Computed values

With r2SCAN+U, we obtain for LaCeFe2O6 in Pmc2_1, No. 26 a cell volume per atom of 12.1 A^3/atom.

Calculations on Mn2TeO6 in P-31c, No. 163 with r2SCAN+rVV10 yield a D_calc of 5.63 g/cm^3, an energy above the convex hull of competing phases of 52 meV per atom and a cohesive energy per atom of 4.65 eV per atom. In the lab, Mn2TeO6 (trirutile, P42/mnm) shows a density of 5.72 g/cm³ (powder, X-ray density).